Calculated properties

Compound; Space group; System; Functional; Volume per atom [Å^3/atom]
gamma-titanium monoaluminide; -; -; r²SCAN; 16.1
rock-salt indium(II) selenide; Fm-3m; -; HSE12s; 25.0
silicon ditelluride; Pa-3; -; PBEsol; 25.3
ordered Cs1.5Rb0.5KAs; P3m1; -; PBEsol; 41.9
PdAuNiSn2; P3m1; -; r²SCAN; 18.4
Sc2AsS; R-3m; -; HSE12s; 18.9
Pt3PdCoNiSi6; Pm; -; PBEsol; 13.2
Ca2CdZnSe4; Pmm2; -; r²SCAN; 30.3
ordered LaZr0.5Ti0.5Si0.5Ge0.5; P222; 2/2 SL; r²SCAN; 24.2
Nb3Co; Pm-3n; -; r2SCAN+rVV10; 16.0
Zr2WSiGe; Pmc21; 2/2 SL; r²SCAN; 17.4
NaPoSeS; P2/c; 2 + 2 superlattice; PBEsol; 24.9